compound; symmetry; system; method; remark; result
KLi4NbO5; P-1; neutral Li-on-Nb antisite, 44-atom cell, from the pure elements; DFT-r2SCAN; -; defect formation energy 12.65 eV
InAl2PAs2; No. 44; (1 0 0)-oriented surface, t_film = 6.1 Å; DFT-PBE; -; electron affinity 4.84 eV
TiCrBr2Cl4; -; isolated sheet; DFT-PBEsol; -; energy of formation -1.35 eV per atom
NaLiY2O4; No. 4; neutral point defect Na_Y (site 2 of 2), 32-atom simulation cell, with respect to the elemental phases; SevenNet-l3i5 (machine-learned potential); -; defect formation energy 8.33 eV
BSb; Fmm2; sheet, 3 layers; DFT-r2SCAN; doubtful: the cells may differ in a second way, such as a distortion that only some of them made, so their differences needn't come from the stated change; ionization potential 5.03 eV
CdSn5O6; No. 25; point defect N_O (site 1 of 4), 1 out of 12; rVV10; -; substitution energy 3.72 eV
powellite (CaMoO4); -; (0 0 1)-oriented surface, t_film = 8.7 Å; DFT-PBEsol; doubtful: it includes the strain energy of another functional's geometry; surface energy 0.49 J/m²
PbF4; No. 139; -; PBE+D3(BJ); doubtful; hole mass (harmonic mean over directions) 3.503 m_e